{"formula": "Li2PbGeS4", "sg": "I-42m", "expt.": "band gap 2.41 eV (tetragonal)", "xc": "rSCAN", "computed band gap [eV]": 2.59}
{"formula": "Sn2Ge2STe3", "sg": "R3m", "xc": "TASK", "computed band gap [eV]": 0.76}
{"formula": "Ge7C", "sg": "Amm2", "case": "-1.6% biaxial strain in the (001) plane", "xc": "DFT (PBEsol)", "computed band gap [eV]": 0.00}
{"formula": "Hf8CoRhZn2", "sg": "I4/mmm", "xc": "DFT-LDA", "computed band gap [eV]": 0.00}
{"formula": "chalcopyrite AgGaS2", "sg": "I-42d", "expt.": "band gap 2.6 eV (chalcopyrite, direct, approximate)", "xc": "HSE06 hybrid DFT", "computed band gap [eV]": 2.25}
{"formula": "CaF2", "sg": "Fm-3m", "case": "+1.12% shear strain between [110] and [001]", "expt.": "unstrained CaF2 (fluorite, Fm-3m): band gap 12.0 eV", "xc": "vdW-DF3-opt1", "computed band gap [eV]": 7.22}
{"formula": "Mg2Cd3Se5", "sg": "R-3m", "xc": "M11-L", "computed band gap [eV]": 1.70}
{"formula": "Mo4Se3", "sg": "R-3m", "case": "on the lattice of Bi4Se3", "xc": "r²SCAN+rVV10", "computed band gap [eV]": 0.00}
{"formula": "BaLa2Cu", "sg": "P4mm", "xc": "r2SCAN meta-GGA", "computed band gap [eV]": 0.00}
{"formula": "CdHgSe2", "sg": "P3m1", "case": "2 + 2 superlattice", "xc": "SCAN0", "computed band gap [eV]": 1.22}
{"formula": "Cd2SeS", "sg": "P-4m2", "case": "4 + 4 superlattice", "xc": "DFT (PBEsol)", "computed band gap [eV]": 0.63}
{"formula": "Ba2HfMnO6", "sg": "Fm-3m", "xc": "r²SCAN+rVV10", "remark": "not the ground state", "computed band gap [eV]": 2.19}